r2SCAN+rVV10 gives CuAgB2O4 in C2 a me* of 0.85 m₀.

PET-OMat-S (machine-learned potential) gives AlPdGa in P-6m2 a V/N of 16 A^3/atom.

PBE0 predicts that BaCa2SeO6 in R-3 has a calculated energy band gap of 5.4 eV.

DFT (r2SCAN) predicts that Ag2CdSiS2Se2 in Fmm2 has a direction-averaged hole mass mh (harmonic mean) of 0.718 m₀.